formula & space group & case & theory & magnetic moment on the Li atom [Bohr magnetons] & relaxation volume [Å^3] & minimum Li-V distance [Å] & minimum Li-Al distance [Å] \\
\hline
V2AlC & P63/mmc & Li on Al's site & r2SCAN meta-GGA & 0 & 1.0 & 2.75 & 2.83 \\